{"compound": "TiHfSe2Te2", "space_group": "#156", "system": "Sn on the Ti site, substitution level 1/4", "method": "LAK", "mean density of states in a window of roughly ±0.4 eV centred on E_F [states/eV per atom]": 0.216}
{"compound": "ordered Si1.5Ge0.5C", "space_group": "#119", "system": "N on the C site, N doping level: 25%", "method": "DFT (PBE)", "mean density of states in a window of roughly ±0.4 eV centred on E_F [states/eV per atom]": 0.177}
{"compound": "TiNbO4", "space_group": "Pmn21", "method": "DFT (PBEsol)", "mean density of states in a window of roughly ±0.4 eV centred on E_F [states/eV per atom]": 0.423}
{"compound": "Co7Hf4Ge6", "space_group": "#229", "method": "DFT (PBEsol)", "mean density of states in a window of roughly ±0.4 eV centred on E_F [states/eV per atom]": 0.447}
{"compound": "Zr3HfCN3", "space_group": "#160", "system": "O on the N site (site 2 of 3), substitution level 1/12", "method": "DFT (r2SCAN)", "mean density of states in a window of roughly ±0.4 eV centred on E_F [states/eV per atom]": 0.261}
{"compound": "NbSiC2", "space_group": "#156", "method": "revTPSS", "mean density of states in a window of roughly ±0.4 eV centred on E_F [states/eV per atom]": 0.287}
{"compound": "CrB-type niobium monoboride", "method": "DFT (PBE)", "mean density of states in a window of roughly ±0.4 eV centred on E_F [states/eV per atom]": 0.234}
{"compound": "aluminum", "space_group": "#139", "system": "substitutional Zn dopant, substitution level 1/36", "method": "DFT-LDA", "mean density of states in a window of roughly ±0.4 eV centred on E_F [states/eV per atom]": 0.398}